Calculated properties

[LAK] GeS, iodine dopant on a sulfur site (I_{S}) in a sheet, sublattice concentration 1/16 (remark: doubtful: it includes the strain energy of another functional's geometry): energy of substitution = 1.9 eV
[GGA-PBEsol] LaNi2As2 in Cmme, Co substituting for Ni (4-fold site), 1 in 12: energy of substitution = 0.4 eV
[GGA-PBEsol] Ni3Cu3Sn2 in Pmm2, Zn substituting for Cu (site 2 of 2), 1 in 12: energy of substitution = 0.1 eV
[GGA-PBE] TiNb₃Al₂C₂ (titanium niobium aluminum carbide) in No. 156, phosphorus dopant on a carbon site (P_{C}) (next to 6 Nb), sublattice concentration 1/8 (remark: doubtful: it includes the strain energy of another functional's geometry): energy of substitution = 1.8 eV
[LDA] Zn4SeS3 in P-43m, Ga substituting for Zn, 1 in 16 (remark: doubtful: it includes the strain energy of another functional's geometry): energy of substitution = 1.6 eV
[LDA] MgZn₅O₆ (magnesium zinc oxide) in No. 146, lithium dopant on a zinc site (Li_{Zn}) (site 1 of 3), sublattice concentration 1/20: energy of substitution = 0.6 eV
[GGA-PBE] AsSb3STe2Se3 in Cm, Ge substituting for Sb (next to 2 S, 2 Se and 1 Te), 1 in 9 (remark: doubtful: it includes the strain energy of another functional's geometry): energy of substitution = 0.3 eV
[GGA-PBE] TaCuS₂ (tantalum copper sulfide) in No. 186, vanadium dopant on a tantalum site, sublattice concentration 1/8: energy of substitution = 0.4 eV
[GGA-PBEsol] MgZnSn2O6 in R3, Bi substituting for Sn (site 2 of 2), 1 in 8: energy of substitution = 2.8 eV
[GGA-PBEsol] TiO₂ (titanium oxide) in No. 227, germanium dopant on a titanium site (Ge_{Ti}), sublattice concentration 1/8 (remark: doubtful: it includes the strain energy of another functional's geometry): energy of substitution = 4.2 eV
[PET-OMat-S (machine-learned potential)] K₂PdCl₄ (potassium palladium chloride) in No. 123, bismuth dopant on a palladium site (Bi_{Pd}), sublattice concentration 1/4: energy of substitution = -0.5 eV
[SevenNet-0+D3(BJ) (machine-learned potential)] MoSSe in P-1, In substituting for Mo (site 1 of 2), 1 in 8: energy of substitution = 3.4 eV
[LDA] InAl₂N₂As in No. 119, iron dopant on an indium site (Fe_{In}), sublattice concentration 1/5: energy of substitution = 0.9 eV
[r²SCAN] SnPbS₂ (tin lead sulfide) in No. 123, bismuth dopant on a lead site (Bi_{Pb}), sublattice concentration 1/8 (remark: doubtful): energy of substitution = 1.2 eV
[PET-OMAD-S (machine-learned potential)] HfZrCN in No. 160, tin dopant on a zirconium site (Sn_{Zr}), sublattice concentration 1/7: energy of substitution = 5.8 eV
[r²SCAN] AlInGa₄P₄As₂ in No. 8, selenium dopant on a phosphorus site (Se_{P}) (next to 1 Al and 3 Ga), sublattice concentration 1/12 (remark: doubtful: it includes the strain energy of another functional's geometry): energy of substitution = 0.8 eV